{"formula": "hexagonal Cu6Ba2P3", "sg": "No. 189", "case": "(10-10)-oriented surface, 6.7 Å thick", "xc": "r2SCAN meta-GGA", "surface energy [J/m^2]": 0.6}
{"formula": "monoclinic PtLa6Se5", "sg": "No. 12", "case": "(010)-oriented surface, 19.1 Å thick", "xc": "r2SCAN meta-GGA", "surface energy [J/m^2]": 0.9}
{"formula": "tetragonal NiPtW", "sg": "No. 107", "case": "(110)-oriented surface, 9.6 Å thick", "xc": "vdW-DF-C09", "remark": "doubtful: it includes the strain energy of another functional's geometry", "surface energy [J/m^2]": 3.3}
{"formula": "monoclinic CuScSrTe3", "sg": "No. 11", "case": "(010)-oriented surface, 6.3 Å thick", "xc": "HSE06 hybrid DFT", "surface energy [J/m^2]": 0.6}